| compound | space group | method | remark | highest zone-center phonon [cm⁻¹] |
|---|---|---|---|---|
| In4GaTe5 | Immm, No. 71 | DFT (PBEsol) | without LO-TO splitting | 122 |